Crystal; Symmetry; Case; Theory; Remark; Surface energy σ [J m-2]
CuSe2; Pnnm; (010) surface, 15.3 Å film; r2SCAN; doubtful: it includes the strain energy of another functional's geometry; 0.21
monoclinic CoNiAl5 (010); Cm; 5.6 Å film; MACE-MPA-0 (machine-learned potential); -; 1.18
orthorhombic MgAg2 (001); Cmcm; 4.8 Å film; PBEsol; -; 0.90
TaWN2; P3m1; (11-20) surface, 6.1 Å film; PET-OMat-S (machine-learned potential); -; 0.99
orthorhombic CoNi2Al2 (010); Imm2; 7.0 Å film; SevenNet-0 (machine-learned potential); -; 1.98
thortveitite-type In2Ge2O7; C2/m; (110) surface, 5.2 Å film; vdW-DF2; doubtful: it includes the strain energy of another functional's geometry; 0.77
tetragonal Ti2CN (110); P4/mmm; 4.2 Å film; MACE-MPA-0 (machine-learned potential); -; 2.09
orthorhombic tantalum(V) oxide (Ta2O5); Pmmn; (010) face, 13.1 Å film; r2SCAN; doubtful: it includes the strain energy of another functional's geometry; 0.87